DFT results

Within r2SCAN, tetragonal CuSrLi3N2 [I41md, No. 109] is found to have a nearest-neighbour Cu–N distance of 1.86 Å, a nearest-neighbour Li–N distance of 1.87 Å and a nearest-neighbour Sr–N distance of 2.61 Å.

orthorhombic InTlBa2 [Amm2, No. 38] was studied in r2SCAN, where its shortest In–In bond length equals 3.33 Å, its shortest Tl–Tl bond length equals 3.45 Å, its nearest-neighbour Ba–In distance equals 3.48 Å and its nearest-neighbour Ba–Tl distance equals 3.50 Å.

Within r2SCAN, monoclinic NpPtPb2O6 [C2/m, No. 12] is found to have a nearest-neighbour Np–O distance of 1.91 Å, a nearest-neighbour Pt–O distance of 2.02 Å and a nearest-neighbour Pb–O distance of 2.51 Å.

Sm2Mo3O12 [C2/c] was studied in r2SCAN, where its nearest-neighbour Mo–O distance equals 1.74 Å and its nearest-neighbour Sm–O distance equals 2.38 Å.

orthorhombic In2Hg2ClF [Pmc21, No. 26] was studied in r2SCAN+rVV10, where its nearest-neighbour In–F distance equals 2.37 Å, its nearest-neighbour In–Cl distance equals 2.86 Å, its nearest-neighbour Hg–In distance equals 3.07 Å and its shortest Hg–Hg bond length equals 3.17 Å.

rhombohedral ZnRh2Sc4 [R-3m, No. 166] was studied in r2SCAN, where its nearest-neighbour Sc–Rh distance equals 2.73 Å and its nearest-neighbour Sc–Zn distance equals 2.84 Å.

Bi2CuMnO6 [C2/m] was studied in r2SCAN+U, where its nearest-neighbour Mn–O distance equals 1.88 Å, its nearest-neighbour Cu–O distance equals 1.96 Å and its nearest-neighbour Bi–O distance equals 2.26 Å.

orthorhombic ScCuBaSe3 [Cmcm, No. 63] was studied in r2SCAN, where its nearest-neighbour Cu–Se distance equals 2.42 Å, its nearest-neighbour Sc–Se distance equals 2.72 Å and its nearest-neighbour Ba–Se distance equals 3.25 Å.